Calculated properties

Q: What does PBEsol give for the band of the twist of SiH2 bonded to Cl and Ge (one mode per cell) at the reacting site before the step SiH2Cl* → SiH* + HCl(g) (at two bonded surface atoms (Ge-SiH2Cl and Ge-H)) on Si(110) surface with all other sites capped by H (lateral cell size 1.3 nm²)?
A: The harm. freq. is 652 1/cm.

Q: What does PBEsol give for the band of the O-H stretch of hydrogen-bonded OH bonded to Si (one mode per cell) at the reacting site before the step O-H* + (O)2HfCl2* → (O)3HfCl* + HCl (earlier: HfCl4 binds at O-H and loses Cl as HCl, then the grafted group loses Cl as HCl to another O-H) on OH-terminated amorphous SiO2 (4.1 OH nm⁻²) (lateral cell size 1.5 nm²) (remark: such values missed their lab check in r2SCAN+rVV10; one small patch, and a learned potential made the glass)?
A: The harm. freq. is 3414 1/cm.

Task: estimate the PBEsol result for the band of the symmetric Ge-H stretch of GeH3 bonded to Si (one mode per cell) at the reacting site after the step GeH4(g) → GeH3* + H* (at the two atoms of one dimer (bare Si and bare Si)) on clean Si0.25Ge0.75(001)-2×1 (lateral cell size 2.5 nm²) (remark: the product may have lower forms).
Answer: harm. freq. 2058 1/cm

Q: What does r2SCAN+rVV10 give for the band of the Si-N stretch of NH2 bonded to Si (mixed with the bend of NH bonded to two Si; motion of the slab's own bonds; one mode per cell) at the reacting site after the step N-H* + SiMe2(NMe2)2 → N-SiMe2(NMe2)* + HNMe2 on β-Si3N4(0001) with 6.0 NH2 and 6.0 NH per nm² (1.5 nm² cell) (remark: such values missed their lab check in r2SCAN+rVV10; the product may have lower forms)?
A: The harm. freq. is 858 1/cm.

Q: What does RPBE at r2SCAN's lattice give for B on Si's site next to interstitial C in 4H-SiC in P63mc (4H polytype, charge 0, Cs symmetry, local vibrational mode: the 2nd highest of 5)?
A: The harm. freq. is 1059 1/cm.

Q: What does PBEsol give for the (F_i + H_i) complex in Ge (germanium) (at the measured lattice, charge 0, C3v symmetry, local vibrational mode: the highest of 3, mainly a stretch of Ge-H) (remark: the structure may be metastable in r2SCAN; rough, as the stretch pulls hard on its neighbours)?
A: The vibrational wavenumber in the harmonic approximation using a cell with 64 sites and a single k point is 1991 1/cm.

Q: What does r²SCAN give for the (Si_Hf + H_i) complex in monoclinic hafnium oxide (charge -1, C1 symmetry, local vibrational mode: the 2nd highest of 6, a bend or wag of H across its bond to Si)?
A: The harm. freq. is 983 1/cm and the harmonic frequency with the defect's ²⁸Si replaced by ³⁰Si is 981 1/cm.

Task: estimate the r²SCAN result for the (Si_Ga + H_i) complex in GaN (gallium nitride) (charge 0, Cs symmetry, local vibrational mode: the 7th highest of 11, in a phonon gap) (remark: its lab check passed, but had no case like this).
Answer: harm. freq. 508 1/cm and harmonic frequency with the defect's ²⁸Si replaced by ³⁰Si 506 1/cm